Calculated properties

- bare Cu(111), Cl atom (bonded to Hf) of intact adsorbed HfCp2Cl2, coverage 1.14 per nm²: r2SCAN ΔSCF on r2SCAN+rVV10 geometries (remark: not checked against measurements; the hole is probably overscreened in this small cell; a charge-transfer final state, so the main line may lie higher) core-level Cl 2p3/2 binding-energy shift (relative to Cl bonded to Hf in gaseous HfCp2Cl2, after adding the adsorbate-free surface's work function) -0.27 eV, final-state (screening) part of the Cl 2p3/2 shift (relative to Cl bonded to Hf in gaseous HfCp2Cl2, after adding the adsorbate-free surface's work function) -1.28 eV
- OH-terminated anatase TiO2(001) (4.7 terminal OH nm⁻²), Cl atom (in ClMoO2; bonded to Mo) of the adsorbed product of the step O-H* + MoO2Cl2 → O-MoO2Cl* + HCl, adsorbed at an areal density of 0.78/nm²: r2SCAN ΔSCF on r2SCAN+rVV10 geometries (remark: not checked against measurements; the real surface's full reconstruction is left out; the product may have lower forms) Cl 2p3/2 core-electron binding energy shift (ΔCEBE) relative to Cl bound to Mo in an isolated MoO2Cl2 molecule -1.83 eV, Cl 2p3/2 CLS in the initial-state approximation, relative to Cl bonded to Mo in isolated MoO2Cl2 molecules -0.46 eV, core-hole screening part of the Cl 2p3/2 CLS relative to Cl bonded to Mo in an isolated MoO2Cl2 molecule -1.37 eV
- bare, unpassivated NiSi(010) (space group No. 62, Pnma setting, b shortest), Cl atom (bonded to Si of the surface) of reacted ClF3 (split into Cl (on Si) and 3 × F (on Si)), adsorbed at an areal density of 0.89/nm²: RPBE ΔSCF on r2SCAN+rVV10 geometries (remark: not checked against measurements; the thin slab distorts; the surface is metastable, as it has a lower form; other products may be lower) ΔEB(Cl 2p3/2) relative to Cl bound to 3 F in ClF3(g), with the adsorbate-free work function φ added to the Fermi-referenced EB -9.53 eV
- α-cristobalite SiO2(101) surface with 4.9 single silanol groups per nm², Cl atom (in AlCl; bonded to Al) of reacted AlCl (turned into AlClHO (with OH from the slab, on O and Si)), adsorbed at an areal density of 0.61/nm²: PBEsol ΔSCF on r2SCAN+rVV10 geometries (remark: not checked against measurements; other products may be lower) core-level Cl 2p3/2 binding-energy shift (relative to Cl bonded to Al in gaseous aluminium monochloride) -0.81 eV
- pristine iridium (111) substrate, Cl atom (bonded to 3 Ir of the surface) of adsorbed atomic Cl, adsorbed at an areal density of 0.98/nm²: PBEsol ΔSCF on r2SCAN+rVV10 geometries (remark: not checked against measurements) Cl 2p3/2 BE shift (after adding the work function of the surface without adsorbates, reference: Cl attached to H in HCl vapor) -2.78 eV
- pristine cobalt (0001) substrate, Cl atom (bonded to 3 Co of the surface; one of 2 alike) of reacted SiCl4 (split into Cl2Si (on Co) and 2 × Cl (on Co)), adsorbed at an areal density of 1.19/nm²: PBEsol ΔSCF on r2SCAN+rVV10 geometries (remark: not checked against measurements; other products may be lower) Cl 2p3/2 BE shift (after adding the work function of the surface without adsorbates, reference: Cl attached to Si in SiCl4 vapor) -2.89 eV
- pristine molybdenum (110) substrate, Cl atom (bonded to 3 Mo of the surface; one of 2 alike) of the adsorbed product of the step MoCl4* → MoCl3* + Cl* (earlier: MoCl5 dissociates at its bond to Cl), adsorbed at an areal density of 0.89/nm²: PBEsol ΔSCF on r2SCAN+rVV10 geometries (remark: not checked against measurements; the product may have lower forms) Cl 2p3/2 BE shift (after adding the work function of the surface without adsorbates, reference: Cl attached to H in HCl vapor) -3.28 eV
- adsorbate-free CoSi2(111) cut to expose an intact Si-Co-Si sandwich layer, Cl atom (in ClHSi; bonded to Si) of reacted SiH2Cl2 (split into ClH2Si (on Co and Si) and Cl (on Co and Si)), adsorbed at an areal density of 0.91/nm²: r2SCAN ΔSCF on r2SCAN+rVV10 geometries (remark: not checked against measurements; other products may be lower) Cl 2p3/2 BE shift (after adding the work function of the surface without adsorbates, reference: Cl attached to Si in SiH2Cl2 vapor) -2.04 eV, Cl 2p3/2 binding-energy shift excluding final-state relaxation, relative to Cl bound to Si in gaseous SiH2Cl2 and aligned to the vacuum level by adding the adsorbate-free work function 0.36 eV, final-state term of ΔBE(Cl 2p3/2) vs. Cl bonded to Si in gas-phase SiH2Cl2, after adding the work function Φ of the adsorbate-free surface -2.40 eV
- bare Pt(111), Cl atom (bonded to 3 Pt of the surface; one of 2 alike) of the adsorbed product of the step MoO2Cl* → MoO2* + Cl* (earlier: MoO2Cl2 dissociates at its bond to Cl), coverage 0.94 per nm²: RPBE ΔSCF on r2SCAN+rVV10 geometries (remark: not checked against measurements; the program warned about the relaxation's electronic state; the product may have lower forms) Cl 2p3/2 BE shift (after adding the work function of the surface without adsorbates, reference: Cl attached to Mo in MoO2Cl2 vapor) -2.47 eV
- TiN(111), with a full layer of O in the places of the next N, and H on one O in three, Cl atom (bonded to Al; accepting an H bond from O; one of 3 alike) of intact adsorbed AlCl3, coverage 1.08 per nm²: PBEsol ΔSCF on r2SCAN+rVV10 geometries (remark: not checked against measurements; an idealized termination) Cl 2p3/2 BE shift (after adding the work function of the surface without adsorbates, reference: Cl attached to Al in AlCl3 vapor) -3.30 eV
- bare, unpassivated amorphous Al2O3, Cl atom (bonded to Al of the surface; one of 2 alike) of reacted SiCl4 (split into Cl2Si (on O) and 2 × Cl (on Al)), adsorbed at an areal density of 0.90/nm²: r2SCAN ΔSCF on r2SCAN+rVV10 geometries (remark: not checked against measurements; one small patch, and a learned potential made the glass; other products may be lower) Cl 2p3/2 core-electron binding energy shift (ΔCEBE) relative to Cl bound to Si in an isolated SiCl4 molecule -2.26 eV, Cl 2p3/2 CLS in the initial-state approximation, relative to Cl bonded to Si in isolated SiCl4 molecules -1.23 eV, core-hole screening part of the Cl 2p3/2 CLS relative to Cl bonded to Si in an isolated SiCl4 molecule -1.03 eV
- bare RuAl(110), Cl atom (bonded to Si) of intact adsorbed SiMeCl3, coverage 1.00 per nm²: RPBE ΔSCF on r2SCAN+rVV10 geometries (remark: not checked against measurements; at best metastable, as a reacted form is lower; the hole is probably overscreened in this small cell; a charge-transfer final state, so the main line may lie higher) core-level Cl 2p3/2 binding-energy shift (relative to Cl bonded to Si in gaseous SiMeCl3, after adding the adsorbate-free surface's work function) -0.93 eV
- pristine AlN(10-10), Cl atom (bonded to Al of the surface) of reacted BCl3 (split into BCl2 (on Al and N) and Cl (on Al)), adsorbed at an areal density of 1.08/nm²: r2SCAN ΔSCF on r2SCAN+rVV10 geometries (remark: not checked against measurements; other products may be lower) Cl 2p3/2 core-electron binding energy shift (ΔCEBE) relative to Cl bound to B in an isolated BCl3 molecule -3.92 eV, Cl 2p3/2 CLS in the initial-state approximation, relative to Cl bonded to B in isolated BCl3 molecules -2.48 eV, core-hole screening part of the Cl 2p3/2 CLS relative to Cl bonded to B in an isolated BCl3 molecule -1.44 eV
- Ru(0001), with a quarter layer of O in hcp hollows (2×2), Cl atom (in a molecule with no bond to the surface; bonded to 2 F) of intact adsorbed ClF3, coverage 0.99 per nm²: r2SCAN ΔSCF on r2SCAN+rVV10 geometries (remark: not checked against measurements; partly dissociated, with a bond stretched by over 18%; at best metastable, as a reacted form is lower; a charge-transfer final state, so the main line may lie higher) ΔEB(Cl 2p3/2) relative to Cl bound to 3 F in ClF3(g), with the adsorbate-free work function φ added to the Fermi-referenced EB -6.68 eV, final-state (FS) term of the Cl 2p3/2 CLS (ref. Cl bound to 3 F in ClF3 gas, adsorbate-free surface WF added) -5.74 eV
- amorphous Si3N4 with areal densities of 4.3 × 10¹⁴ NH2/cm² and 4.3 × 10¹⁴ NH/cm², Cl atom (bonded to Al; accepting 2 H bonds from N) of intact adsorbed AlMe2Cl, adsorbed at an areal density of 0.86/nm²: PBEsol ΔSCF on r2SCAN+rVV10 geometries (remark: not checked against measurements; one small patch, and a learned potential made the glass; the surface is metastable, as it has a lower form) core-level Cl 2p3/2 binding-energy shift (relative to Cl bonded to Al in gaseous AlMe2Cl) -2.60 eV
- hydroxylated monoclinic HfO2(-111), with 2.3 terminal OH and 2.3 bridging OH per nm², Cl atom (bonded to Mo) of intact adsorbed MoO2Cl2, coverage 0.76 per nm²: PBEsol ΔSCF on r2SCAN+rVV10 geometries (remark: not checked against measurements) Cl 2p3/2 core-electron binding energy shift (ΔCEBE) relative to Cl bound to Mo in an isolated MoO2Cl2 molecule -2.50 eV
- hydroxylated (001) surface of monoclinic ZrO2 with 7.5 bridging OH groups per nm², Cl atom (in Cl3Hf; bonded to Hf; one of 2 alike) of the adsorbed product of the step O-H* + HfCl4 → O-HfCl3* + HCl, adsorbed at an areal density of 0.93/nm²: r2SCAN ΔSCF on r2SCAN+rVV10 geometries (remark: not checked against measurements; the product may have lower forms) Cl 2p3/2 core-electron binding energy shift (ΔCEBE) relative to Cl bound to Hf in an isolated HfCl4 molecule -2.91 eV, Cl 2p3/2 CLS in the initial-state approximation, relative to Cl bonded to Hf in isolated HfCl4 molecules -1.86 eV, core-hole screening part of the Cl 2p3/2 CLS relative to Cl bonded to Hf in an isolated HfCl4 molecule -1.05 eV
- pristine GaN(10-10), Cl atom (in Cl3Hf; bonded to Hf) of the adsorbed product of the step HfCl4 → HfCl3* + Cl*, adsorbed at an areal density of 1.01/nm²: PBEsol ΔSCF on r2SCAN+rVV10 geometries (remark: not checked against measurements; the product may have lower forms) Cl 2p3/2 core-electron binding energy shift (ΔCEBE) relative to Cl bound to Hf in an isolated HfCl4 molecule -1.83 eV
- InGaZnO4 (amorphous, 6.9 surface OH per nm²), Cl atom (in Cl4Ta; bonded to Ta, and to In of the surface) of reacted TaCl5 (split into Cl4Ta (on In and O) and Cl (on Ga)), adsorbed at an areal density of 0.86/nm²: HSE06 ΔSCF on r2SCAN+rVV10 geometries (remark: not checked against measurements; one small patch, and a learned potential made the glass; the surface is metastable, as it has a lower form; other products may be lower) Cl 2p3/2 CLS w.r.t. site-averaged Ta-bound Cl in TaCl5(g) -2.54 eV
- fluorinated wurtzite ZnO(10-10), with 11.9 F per nm², Cl atom (bonded to 2 Zn of the surface) of reacted HfCl4 (split into Cl3Hf (on F, O and Zn) and Cl (on Zn)), adsorbed at an areal density of 0.75/nm²: HSE06 ΔSCF on r2SCAN+rVV10 geometries (remark: not checked against measurements; the surface is metastable, as it has a lower form; other products may be lower) Cl 2p3/2 core-electron binding energy shift (ΔCEBE) relative to Cl bound to Hf in an isolated HfCl4 molecule -0.52 eV
- Y2O3(111) (bixbyite, hydroxylated, bridging OH: 3.1 nm⁻²), Cl atom (in Cl3Hf; bonded to Hf, and to Y of the surface; accepting an H bond from O) of the adsorbed product of the step O-H* + HfCl4 → O-HfCl3* + HCl, adsorbed at an areal density of 0.52/nm²: r2SCAN ΔSCF on r2SCAN+rVV10 geometries (remark: not checked against measurements; the product may have lower forms) Cl 2p3/2 core-electron binding energy shift (ΔCEBE) relative to Cl bound to Hf in an isolated HfCl4 molecule -3.97 eV, Cl 2p3/2 CLS in the initial-state approximation, relative to Cl bonded to Hf in isolated HfCl4 molecules -2.94 eV, core-hole screening part of the Cl 2p3/2 CLS relative to Cl bonded to Hf in an isolated HfCl4 molecule -1.03 eV
- H-terminated 4H-SiC(0001) (one H per surface Si), Cl atom (in Cl3Hf; bonded to Hf; Cl-Hf 2.33 Å) of the adsorbed product of the step Si-H* + HfCl4 → Si-HfCl3* + HCl, adsorbed at an areal density of 1.02/nm²: r2SCAN ΔSCF on r2SCAN+rVV10 geometries (remark: not checked against measurements; the product may have lower forms) Cl 2p3/2 core-electron binding energy shift (ΔCEBE) relative to Cl bound to Hf in an isolated HfCl4 molecule -2.06 eV, Cl 2p3/2 CLS in the initial-state approximation, relative to Cl bonded to Hf in isolated HfCl4 molecules -0.61 eV, core-hole screening part of the Cl 2p3/2 CLS relative to Cl bonded to Hf in an isolated HfCl4 molecule -1.45 eV
- NH2/H-terminated Si(100)-(2×1) (one of each per dimer, all NH2 on the same side of the dimer row), Cl atom (no bond to the surface; accepting 2 H bonds from N) of reacted HCl (split into Cl (with no bond to the surface) and H (on N)), adsorbed at an areal density of 0.85/nm²: HSE06 ΔSCF on r2SCAN+rVV10 geometries (remark: not checked against measurements; other products may be lower) Cl 2p3/2 core-electron binding energy shift (ΔCEBE) relative to Cl bound to H in an isolated HCl molecule -6.25 eV
- bare (110) surface of rutile SnO2, Cl atom (bonded to Sn of the surface) of the adsorbed product of the step MoO2Cl2 → MoO2Cl* + Cl*, adsorbed at an areal density of 0.78/nm²: PBEsol ΔSCF on r2SCAN+rVV10 geometries (remark: not checked against measurements; the product may have lower forms) Cl 2p3/2 core-electron binding energy shift (ΔCEBE) relative to Cl bound to Mo in an isolated MoO2Cl2 molecule -2.50 eV